DFT results

[G0W0 from r2SCAN, with spin-orbit coupling where it matters, at 300 K] tetragonal Li2HgSnSe4 [I-42m, tetragonal]: G0W0 hole density-of-states effective mass = 0.90 mₑ
[G0W0 from r2SCAN, with spin-orbit coupling where it matters, at 300 K] ScInS3 [Cmc21], start: r²SCAN, carriers: holes: G0W0 hole density-of-states effective mass = 1.12 mₑ
[G0W0 from r2SCAN, with spin-orbit coupling where it matters, at 300 K] monoclinic Ag2Ga2SeS3 [C2, monoclinic]: G0W0 hole density-of-states effective mass = 0.95 mₑ
[G0W0 from r2SCAN, with spin-orbit coupling where it matters, at 300 K] monoclinic ordered Ga0.25Al0.75N [Pm, monoclinic]: G0W0 hole density-of-states effective mass = 2.64 mₑ
[G0W0 from r2SCAN, with spin-orbit coupling where it matters, at 300 K] Ba2Ca2Bi2S [I4/mmm]: G0W0 hole density-of-states effective mass = 0.41 mₑ
[G0W0 from r2SCAN, with spin-orbit coupling where it matters, at 300 K] ilmenite magnesium metatitanate: G0W0 hole density-of-states effective mass = 15.97 mₑ
[G0W0 from r2SCAN, with spin-orbit coupling where it matters, at 300 K] rhombohedral magnesium orthotellurate [R-3, rhombohedral]: G0W0 hole density-of-states effective mass = 13.03 mₑ
[G0W0 from r2SCAN, with spin-orbit coupling where it matters, at 300 K] MgZnS2 [Pna21], start: r²SCAN, carriers: holes: G0W0 hole density-of-states effective mass = 2.08 mₑ
[G0W0 from r2SCAN, with spin-orbit coupling where it matters, at 300 K] tetragonal Ba3Hf2O7 [I4/mmm, tetragonal]: G0W0 hole density-of-states effective mass = 6.63 mₑ
[G0W0 from r2SCAN, with spin-orbit coupling where it matters, at 300 K] Ag2HgGeSeS3 [Cm]: G0W0 hole density-of-states effective mass = 1.45 mₑ
[G0W0 from r2SCAN, with spin-orbit coupling where it matters, at 300 K] tetragonal Sr2Ca2Sb2O [I4/mmm, tetragonal], start: r²SCAN, carriers: holes: G0W0 hole density-of-states effective mass = 0.51 mₑ
[G0W0 from r2SCAN, with spin-orbit coupling where it matters, at 300 K] orthorhombic CaHfO3 [Pnma]: G0W0 hole density-of-states effective mass = 2.09 mₑ